Within DFT (PBEsol), a B dopant on a C site in hexagonal C2 Se1 Sn1 V4 [P-6m2, hexagonal] (1 of 8 replaced) is found to have an electronic density of states near the Fermi level (within about 0.4 eV) of 0.723 states/eV per atom.
A Ca dopant on a Mg site in tetragonal Sr-Mg-Rh compound SrMg2Rh2 [I4/mmm, tetragonal] (x_Ca = 25%) was studied in HSE06 hybrid DFT, where its electronic density of states near the Fermi level (within about 0.4 eV) equals 0.314 states/eV per atom.
rhombohedral Y-Pd-Zn-Al compound Y4PdZn2Al [R-3m, rhombohedral] was studied in r2SCAN+SOC, where its electronic density of states near the Fermi level (within about 0.2 eV) equals 0.575 states/eV per atom.
Within HSE06 hybrid DFT, the (1 1 0) facet of tetragonal ordered W0.5Mo0.5Pt2 [P4/mmm, tetragonal] (slab thickness = 3.9 Å) is found to have a workfunction of 4.99 eV.
A neutral vacancy on the W sublattice (site 1 of 4) in tetragonal ordered TaW4.5Mo0.5 [I4/mmm, tetragonal] (24-atom simulation cell, with respect to the elemental phases) was studied in DFT-LDA (remark: doubtful: it includes the strain energy of another functional's geometry), where its E_f equals 4.21 eV.
A neutral Te-on-I antisite defect in tetragonal Br4 I2 Rb2 Te1 [I4/m, tetragonal] (36-atom simulation cell, with respect to the elemental phases) was studied in r2SCAN meta-GGA, where its E_f equals 2.03 eV.
tetragonal In-Ga-Bi compound In6GaBi [P4/mmm, tetragonal] was studied in DFT (PBEsol), where its ΔEf equals 0.02 eV/atom.
Pb substituting for Ga in Sr3Ga3Ge2TaO14 [P321] (1 in 6) was studied in MACE-MPA-0+D3(BJ) (machine-learned potential), where its substitutional energy equals 3.29 eV.
Within EV93, Ru2PtGa3 [Cmmm] is found to have an electronic density of states near the Fermi level (within about 0.2 eV) of 0.221 states/eV per atom.
Within r2SCAN meta-GGA, the (010) surface of Mg2SiO4 [Fddd] (4.7 Å film) is found to have an ionization energy of 7.52 eV.
Within r2SCAN meta-GGA, the (100) surface of ZrMo4 [I4/m] (14.3 Å film) is found to have an electronic density of states near the Fermi level (within about 0.2 eV) of 0.759 states/eV per atom.
An Y dopant on a La site in rhombohedral perovskite LaNiO3 (1 of 8 replaced) was studied in HSE06 hybrid DFT, where its total spin moment per cell equals 8 Bohr magnetons and its max. atomic spin moment ms equals 1.231 Bohr magnetons.